First-principles data

When a sheet of WMoS3Se is calculated with N12 (remark: doubtful), the ionization potential (IP) is 5.68 eV.
We ran r²SCAN+SOC on the (110) surface of ordered PbS0.5Se0.5 (space group No. 129) (12.3 Å film) and found that its ionization potential (IP) is 4.60 eV.
When the (010) surface of GaAlBAs3 (space group No. 8) (7.5 Å film) is calculated with sX-LDA, the ionization potential (IP) is 5.58 eV.
When a 2D sheet of titanium disulfide (space group No. 186) (2 layers) is calculated with HSE06+D3 (remark: doubtful), the ionization potential (IP) is 6.25 eV.
When a sheet of Ge4SSe3 (space group P21/m) (3 layers) is calculated with sX-LDA, the ionization potential (IP) is 5.17 eV.
When the (010) surface of Rb2Cd2OSe2 (space group No. 12) (8.5 Å film) is calculated with r2SCAN meta-GGA, the ionization potential (IP) is 4.62 eV.
When the (101) surface of Li6S2Se (space group No. 139) (7.9 Å film) is calculated with DFT-LDA, the ionization potential (IP) is 5.23 eV.
When the (100) surface of Pb3CdS4 (space group Imm2) (10.1 Å film) is calculated with HSE12+SOC, the ionization potential (IP) is 5.54 eV.
When the (10-10) surface of epsilon-indium(III) sulfide (5.7 Å film) is calculated with PBEsol+D3(BJ), the ionization potential (IP) is 6.28 eV.
When the (11-20) surface of Sr2Ag2PBi (space group No. 156) (4.6 Å film) is calculated with r2SCAN meta-GGA, the ionization potential (IP) is 3.34 eV.
When the (110) surface of KHgTlTe (space group No. 216) (11.3 Å film) is calculated with HSE06 hybrid DFT (remark: doubtful: the cells may differ in a second way, such as a distortion that only some of them made, so their differences needn't come from the stated change), the ionization potential (IP) is 4.08 eV.
When the (11-20) surface of Mg2CdZnSe4 (space group P3m1) (6.3 Å film) is calculated with r²SCAN+D3(BJ)-ATM, the ionization potential (IP) is 6.13 eV.
We ran DFT (PBEsol) on the (11-20) surface of Ba2SnTe3 (space group P-3m1) (11.9 Å film) and found that its ionization potential (IP) is 3.76 eV.
We ran HSE06+D3 on a 2D sheet of AsS2 (space group No. 5) (2 layers) (remark: doubtful: the cells may differ in a second way, such as a distortion that only some of them made, so their differences needn't come from the stated change) and found that its ionization potential (IP) is 6.20 eV.
When the (100) surface of K4AgCl5 (space group I4) (14.3 Å film) is calculated with PBEsol+D3(BJ), the ionization potential (IP) is 5.03 eV.
When the (11-20) surface of CsTiO6I (space group No. 149) (10.4 Å film) is calculated with DFT (PBEsol), the ionization potential (IP) is 7.45 eV.